DFT results

Compound; Space group; Case; Functional; Remark; Result
an O vacancy near the interface of orthorhombic Hf0.5Zr0.5O2(100) on amorphous SiO2; -; 3.3 Å into the amorphous SiO2 from interface 2, at a site bonded to 2 Si; r²SCAN; "one site in one model; the same calculation in HSE06 missed its lab check"; defect effective U parameter centered on charge state +1 -1.10 eV
Si2Cl6 on clean TiN(100); -; undissociated, 0.86 molecules/nm²; r2SCAN+rVV10; "this method missed its lab check; partly dissociated, with a bond stretched by over 18%"; adsorption energy E_ads (negative = exothermic) -3.06 eV
α-cristobalite SiO2(101) with 4.9 single silanols per nm²; -; "Hf atom (in C12H29HfO4; bonded to 4 O, and to 2 O of the surface) of reacted Hf(OiPr)4 (turned into C12H29HfO4 (with H from the slab, on O)), coverage 0.61 per nm²"; HSE06 ΔSCF on r2SCAN+rVV10 geometries; "its lab check passed, but had no case like this; its calibration, in a metal, may not carry over; other products may be lower; less sure for a transition metal in a compound"; EB(Hf 4f7/2) (adsorbate-free surface E_vac = 0, calibrated to one experimental line) 21.47 eV
second transition state in the aqueous cleavage of the Si-C bond of SiF3-CH3 (a cluster model of a low-k organosilicate) by acid hydrolysis with H3O⁺; -; "6 further explicit waters, etchant at 1 mol/L, associative path; at this point: Si-C breaks and H transfer"; B3LYP-D4/C-PCM; -; "Si–C_LG distance (LG: leaving group) 2.042 Å; imaginary-mode frequency νi (magnitude) 1130 cm⁻¹"
the gas-phase reaction [BaMe2]2 → 2 BaMe2; -; -; CCSD(T)//PBE0-D3(BJ); not checked against measurements; dissociation enthalpy at 298 K 208.6 kJ mol⁻¹
a-InGaZnO4 (cooling rate 3 K/ps); -; "O atom (bonded to 1 Ga and 3 Zn; 3.31 Å from the defect) at an O vacancy holding one H (charge -1; as H on metal; the missing O was bonded to 2 Ga and 1 Zn; nearest metals Zn at 1.4 Å, Ga at 1.4 Å, Ga at 2.0 Å, Zn at 3.4 Å and Zn at 3.7 Å)"; r²SCAN; "not checked against measurements; a learned potential made the glass; it may ionize in a larger cell; metals trap two of the electrons, and in HSE06 such forms are almost never as stable as charge +1; without the cell's charged background, about 0.2 eV higher per unit of positive charge; with the core hole its sign may differ"; "initial-state ΔBE(O 1s) vs. the O mean in the defect-free film 0.15 eV; ΔEB(O 1s, initial state) with respect to the same site in the defect-free cell -0.18 eV"
bare Rh(111) surface; -; Ru atom (bonded to 4 O, and to Rh of the surface) of intact adsorbed RuO4, adsorption density 1.01 nm⁻²; PBEsol ΔSCF on r2SCAN+rVV10 geometries; "its lab check passed, but had no case like this; partly dissociated, with a bond stretched by over 18%; its calibration, in a metal, may not carry over; at best metastable, as a reacted form is lower; less sure for a transition metal in a compound"; Ru 3d5/2 binding energy (referenced to the Fermi level, calibrated to one measured line) 281.55 eV
zinc-blende AlP; F-43m; Zr on Al's site; DD-RSH-CAM; this method missed its lab check on levels; PL FWHM (300 K, hole capture, initial charge 0) 0.23 eV
dissociation of an isolated ZrF3(NH2) molecule into ZrF2(NH2) and F⁻ upon capture of a free electron; -; -; PBE0-D3(BJ)//ωB97X-D3(BJ); not checked against measurements; reaction threshold energy from thermochemistry at 0 K 3.30 eV
α-NbPd3; -; single-crystalline, (001) top surface, in-plane current with I ⟂ [100], specularity parameter p = 0 at all surfaces; r2SCAN + a Boltzmann size-effect model; "not checked against measurements; its bulk resistivity comes from a calculation that missed its lab check"; "resistivity at 295 K for a film thickness of 5 nm 21.7 micro-ohm cm; resistivity at 295 K for a film thickness of 10 nm 16.8 micro-ohm cm; resistivity at 295 K for a film thickness of 20 nm 14.0 micro-ohm cm"
m-HfO2; -; Fe_i defect, charge 0, spin 1, about C1 symmetry, nucleus: Fe with 3 O at 1.96 to 2.04 Å and 4 Hf at 2.55 to 2.75 Å, part of the defect and with the most spin; HSE; "transition-metal guests' couplings missed their lab check; the orbital term is left out, and may be large"; "A_iso(⁵⁷Fe) -41.8 MHz; anisotropic ⁵⁷Fe hyperfine coupling constant b (A∥ = a + 2b) -6.79 MHz"
the gas-phase reaction SiPh(OMe)3 + H2O → Si(OH)(OMe)3 + C6H6; -; -; PBE0-D3(BJ); not checked against measurements; "molar enthalpy of reaction, Δ_rH_m, at 298 K -97.1 kJ mol⁻¹; reaction entropy at 298 K and 1 bar 7 J/(mol K)"